Calculated properties

r²SCAN+rVV10 run on V8 W1 [I4/mmm, #139] finished: density of states within about 0.4 eV of the Fermi level = 1.408 states/eV per atom
MACE-MPA-0 (machine-learned potential) run on ZnCd3Se4 [P-43m], neutral Zn-on-Cd antisite, 32-atom cell, from the pure elements finished: defect formation energy = -0.10 eV
SevenNet-l3i5 (machine-learned potential) run on Cd5 Mg1 S2 Se4 [R3, #146], neutral Va_{S} (next to 4 Cd), relative to the pure elements, supercell of 24 atoms finished: defect formation energy = 2.83 eV
HSE06+D3(BJ) run on As1 Co2 Te2 [P63/mmc, #194], ultrathin sheet, number of layers: 1 (remark: doubtful: it includes the strain energy of another functional's geometry) finished: energy of formation = -0.11 eV per atom
r²SCAN run on As8 Co1 Fe3 Rh4 [Cm, #8] finished: energy of formation = -0.26 eV per atom
GGA-PBEsol run on I6 K1 Na2 Y1 [R3, #146], neutral Va_{Na} (site 1 of 2), cell size N_atoms = 30 finished: net spin moment of the cell = 0.967 μB, largest spin moment on one atom = 0.109 μB
DFT-LDA run on ordered Hg0.2Zn0.8Te (100) [Imm2, #44], 8.7 Å slab (remark: doubtful: it includes the strain energy of another functional's geometry) finished: surface energy = 0.44 J/m²
DFT-LDA run on Br2 H1 Tl1, (100)-oriented slab, ~7 Å thick, indexed on the ordered crystal's axes, outermost Br replaced by Cl finished: electron affinity = 3.69 eV